{"compound": "AgZn7", "space_group": "No. 225", "method": "r²SCAN", "bulk modulus B0 [GPa]": 92}
{"compound": "YInSn", "space_group": "No. 63", "method": "r²SCAN", "enthalpy of formation [eV per atom]": -0.57}
{"compound": "Zr6ZnBi2", "space_group": "No. 189", "method": "the Boltzmann equation for a metal (r2SCAN, scaled by Ziman's formula, with PBEsol's spin-orbit correction)", "phonon-limited resistivity at 77 K from the Ziman formula (r2SCAN, including any spin-orbit correction) [micro-ohm cm]": 7.50}
{"compound": "SiTeS", "space_group": "No. 14", "method": "phonons at Γ and the response to a field (r2SCAN)", "zero-frequency dielectric constant ε(0) given to AMSET": 6.3, "effective polar optical phonon energy [meV]": 46}
{"compound": "Ca3Pd2Zn9(010) surface", "space_group": "No. 71", "method": "r²SCAN", "E_surf [J m-2]": 0.95}
{"compound": "NaInSi2O6", "space_group": "C2/c", "method": "Meep, on r2SCAN with the gap of HSE06", "flat-lens zone efficiency at λ = 633 nm [%]": 11.5}
{"compound": "Sc3Fe", "space_group": "Cmcm", "system": "(001) surface", "method": "r²SCAN", "E_surf [J m-2]": 1.23}
{"compound": "anti-CdI2-type silver subfluoride", "method": "Meep, on r2SCAN+D4", "ER of the wire-grid polarizer (WGP) at 193 nm [dB]": 16.2, "transmittance of the wire-grid polariser at a wavelength of 193 nm [%]": 33}
{"compound": "Sr3Al2As4", "space_group": "No. 15", "method": "AMSET without the carriers' screening of phonons (r2SCAN's bands fitted to HSE06's, with spin-orbit coupling)", "Fröhlich scattering fraction for electrons in the impurity-free crystal at 600 K [%]": 98, "thermoelectric power factor (PF) anisotropy ratio, best/worst axis, with electron doping optimised for the best axis (AMSET, T = 600 K)": 1.4, "n-type PF_max at 600 K (AMSET, best axis) [μW/(cm K²)]": 10.3, "n-type electrical conductivity from AMSET at a carrier density of 10¹⁹ cm⁻³ and T = 600 K [S/cm]": 14, "AMSET-calculated mobility at 600 K for an electron concentration of 10¹⁹ cm⁻³ [cm²/Vs]": 9}
{"compound": "Mo4Ru(01-12) surface", "space_group": "No. 166", "method": "r²SCAN", "E_surf [J m-2]": 2.88}
{"compound": "KBaBAs2O8", "space_group": "No. 9", "method": "r2SCAN, static, by perturbation theory", "zero-frequency NLO coefficient d for co-polarized fields, maximized over direction [pm/V]": 1.87, "static Kurtz–Perry coefficient dKP [pm/V]": 1.12}
{"compound": "antiperovskite Ca3BiN", "space_group": "No. 221", "method": "r²SCAN", "modulus of rigidity [GPa]": 52, "elastic modulus (E) [GPa]": 120}